Calculated properties

1. orthorhombic Pb$_2$RbF$_5$ (space group Immm, #71): HSE06 electronic dielectric constant 2.72, lowest optical phonon frequency -13 cm^-1, phonon ω$_{max}$ 443 cm^-1
2. tetragonal LaTl$_2$ICl$_4$ (space group P4/mmm, #123): PBEsol electronic dielectric constant 5.04, lowest optical phonon frequency at Γ 15 cm^-1, highest optical phonon frequency for q → 0 including the nonanalytic term 240 cm^-1
3. orthorhombic MgVO$_5$PF$_2$ (space group Aea2, #41): r2SCAN electronic dielectric constant 3.24, lowest optical phonon frequency at Γ 78 cm^-1, highest optical phonon frequency for q → 0 including the nonanalytic term 1173 cm^-1, lowest polar phonon frequency 136 cm^-1, birefringence Δn at zero frequency 0.71
4. orthorhombic PdK$_2$As$_2$ (space group Cmcm, #63): r2SCAN electronic dielectric constant 7.29, lowest optical phonon frequency at Γ 45 cm^-1, highest optical phonon frequency for q → 0 including the nonanalytic term 287 cm^-1
5. tetragonal PbC$_4$O$_4$ (space group I4/mcm, #140): r2SCAN electronic dielectric constant 4.45
6. orthorhombic Na$_3$PO$_4$ (space group Pmn2$_1$, #31): r2SCAN electronic dielectric constant 2.17, lowest optical phonon frequency at Γ 80 cm^-1, highest optical phonon frequency for q → 0 including the nonanalytic term 1094 cm^-1
7. tetragonal Re$_2$HfO$_9$ (space group P$\bar{4}$m2, #115): r2SCAN electronic dielectric constant 3.09, lowest optical phonon frequency at Γ -29 cm^-1, highest optical phonon frequency for q → 0 including the nonanalytic term 1051 cm^-1
8. rhombohedral BeNaH$_3$ (space group R$\bar{3}$c, #167): HSE06 electronic dielectric constant 2.51, lowest optical phonon frequency at Γ 145 cm^-1, highest optical phonon frequency for q → 0 including the nonanalytic term 1923 cm^-1
9. orthorhombic CaSr$_3$Sb$_2$O (space group Immm, #71): r2SCAN electronic dielectric constant 7.28, lowest optical phonon frequency at Γ 63 cm^-1, highest optical phonon frequency for q → 0 including the nonanalytic term 383 cm^-1, average frequency of the IR-active modes 80 cm^-1
10. LiPO3 (space group Cc): r2SCAN electronic dielectric constant 2.12
11. monoclinic WTi$_3$Y$_2$O$_{12}$ (space group P2$_1$/c, #14): r2SCAN electronic dielectric constant 5.43, lowest optical phonon frequency 71 cm^-1, highest optical phonon frequency for q → 0 including the nonanalytic term 900 cm^-1
12. trigonal AgI (space group P3m1, #156): r2SCAN electronic dielectric constant 5.30, lowest optical phonon frequency at Γ 16 cm^-1, highest optical phonon frequency for q → 0 including the nonanalytic term 130 cm^-1, average frequency of the IR-active modes 28 cm^-1; vs expt.: AgI (phase not stated): electronic permittivity 4.91 (low temperature)
13. trigonal Pb$_2$K$_2$Si$_2$O$_7$ (space group P$\bar{3}$m1, #164): r2SCAN electronic dielectric constant 3.38, lowest optical phonon frequency at Γ 33 cm^-1, highest optical phonon frequency for q → 0 including the nonanalytic term 1027 cm^-1
14. K2PtSe2 (space group Immm): r2SCAN electronic dielectric constant 5.50, lowest optical phonon frequency 65 cm^-1, highest optical phonon frequency for q → 0 including the nonanalytic term 229 cm^-1, maximum principal refractive index n$_{max}$ 2.83, average transverse effective charge of platinum 0.44 e
15. Na2BeSe2 (space group Ibam): r2SCAN electronic dielectric constant 4.23
16. Cs2Nb3TcO12 (space group R3m): r2SCAN electronic dielectric constant 5.00, lowest optical phonon frequency at Γ 38 cm^-1, highest optical phonon frequency for q → 0 including the nonanalytic term 928 cm^-1
17. Ca(N3)2 (space group Fddd): r2SCAN electronic dielectric constant 3.01, lowest optical phonon frequency at Γ 64 cm^-1, highest optical phonon frequency for q → 0 including the nonanalytic term 2258 cm^-1
18. cubic SnTl$_2$Cl$_6$ (space group Fm$\bar{3}$m, #225): r2SCAN electronic dielectric constant 3.75
19. rhombohedral Pb$_2$Si$_2$PoO$_8$ (space group R$\bar{3}$m, #166): r2SCAN electronic dielectric constant 4.98
20. K2BaNb2O7 (space group I4/mmm): r2SCAN electronic dielectric constant 4.28, lowest optical phonon frequency at Γ -72 cm^-1, highest optical phonon frequency for q → 0 including the nonanalytic term 830 cm^-1
21. rhombohedral CsGeBr$_3$ (space group R3m, #160): r2SCAN electronic dielectric constant 5.17
22. layered perovskite Ta$_2$LaRbO$_7$: r2SCAN electronic dielectric constant 3.85, lowest optical phonon frequency 38 cm^-1, highest optical phonon frequency for q → 0 including the nonanalytic term 930 cm^-1, maximum principal refractive index n$_{max}$ 2.01, largest principal component of the Born dynamical charge on tantalum 6.54 e
23. Li2TiCl6 (space group C2/m): r2SCAN electronic dielectric constant 3.58
24. Ca2(CN2)F2 (space group C2/m): HSE06 electronic dielectric constant 2.42, lowest optical phonon frequency at Γ 134 cm^-1, highest optical phonon frequency for q → 0 including the nonanalytic term 2215 cm^-1